AlN(0001) slab with a mixed top termination of 75% Al–NH₂ and 25% Al–NH₃, C atom (bonded to 3 H and Ga; one of 3 alike) of intact adsorbed GaMe3, surface coverage 1.00 nm⁻² / r2SCAN ΔSCF on r2SCAN+rVV10 geometries (remark: not checked against measurements; the slab has an unscreened polarization field) / chemical shift ΔE_b of the C 1s core level relative to C with 3 H and one Ga as bonded neighbours in an isolated Ga(CH3)3 molecule: -2.12 eV / initial-state part of the C 1s shift (relative to C bonded to 3 H and Ga in gaseous GaMe3): -1.03 eV / final-state (screening) part of the C 1s shift (relative to C bonded to 3 H and Ga in gaseous GaMe3): -1.09 eV
beta-Si₃N₄ (space group P6₃/m), Ce-for-Si substitution (Ce(Si)) / HSE06 / shortest Ce–N bond length, q = -3: 2.16 Å / off-center displacement of Ce (charge state -3): 0.30 Å
α-quartz SiO₂, H interstitial defect (Hᵢ), spin state with total moment 1 μB for defect charge 0 and 0 μB for defect charge -1 / HSE06 (remark: one charge is never the lowest (negative U); such energies were too low in their lab check) / vertical optical emission energy, conduction band to defect, charge 0 before capture: 0.44 eV / E_abs for electron photoemission to the conduction band from q = -1 (vertical): 5.71 eV / vertical photoluminescence energy for hole capture at charge -1: 2.11 eV / vertical photoionization energy for hole emission from charge state 0: 7.38 eV
Ca-substituted perovskite BaZrO₃ (2 Ca on Ba sites per 8 formula units), stress-free Pmm2 phase, one quasi-random configuration, a ≤ b ≤ c in the pseudocubic frame / LDA (remark: not checked against measurements; the perovskite cell's tilts and polarity may come from its cation order) / average inter-octahedral bond angle at the shared anions: 160.3 degrees
interstitial O in a heterostructure of amorphous ZrO₂ between TiN(001) electrodes, 1.9 Å from the terminating plane of the electrode at interface 1, density per area 8.6×10¹³ cm⁻² / PBEsol (remark: one site in one model; includes another atom's leaving its site) / ΔN_Bader of the electrode due to the defect (positive for electrons gained): -0.12 / net Bader charge of the O atom: -1.25 e
NiPd₂Te₂ (space group Ibam), at the r2SCAN equilibrium geometry, lattice constants ordered c < a < b / r2SCAN with spin–orbit coupling / ⟨v_F⟩: 4.32 ×10⁵ m/s
amorphous In-Ga-Zn oxide (In:Ga:Zn = 3:2:1), Ga atom (bonded to 4 O; to 5 O without the defect; 2.53 Å from the defect) at interstitial H (charge +1; as a hydroxyl; nearest metals Zn at 2.4 Å, Ga at 2.5 Å, In at 2.6 Å, In at 2.9 Å and Ga at 3.0 Å) / r²SCAN (remark: not checked against measurements; a learned potential made the glass; without the cell's charged background, about 0.2 eV higher per unit of positive charge; with the core hole its sign may differ) / initial-state Ga 1s core-level binding energy shift relative to the Ga average in the defect-free film: 0.11 eV / ΔE_B(Ga 1s, initial state) with respect to the same site in the defect-free cell: 0.26 eV
Mg₄Ir₇As₆ (space group Im3̄m), r2SCAN-relaxed structure / HSE06 + Boltzmann transport with a constant mean free path (remark: not checked against measurements) / transverse orbital magnetoresistance Δρ/ρ at Bλ = 100 T nm (averaged over three axes): 2.1 % / transverse orbital magnetoresistance Δρ/ρ at Bλ = 1000 T nm (averaged over three axes): 35 % / orbital contribution to the longitudinal magnetoresistance at Bλ = 100 T nm, averaged over x, y and z: 0.94 % / orbital contribution to the longitudinal magnetoresistance at Bλ = 1000 T nm, averaged over x, y and z: 11 %